Formula & Case & Theory & Remark & Anisotropic ¹⁹³Ir hyperfine constant b (A∥ = a + 2b) [MHz] \\
\hline
hexagonal gallium nitride & iridium interstitial (Ir$_{\mathrm{i}}$), charge 0, spin 1/2, about Cs symmetry, nucleus: Ir with 3 N at 1.99 to 2.44 Å and 5 Ga at 2.21 to 2.58 Å, part of the defect and with the most spin & r2SCAN on HSE06 geometries & transition-metal guests' couplings missed their lab check; the orbital term is left out, and may be large; the isotropic part lacks core polarization; in a test radical the isotropic part was over 25% off the all-electron value & -14.8 \\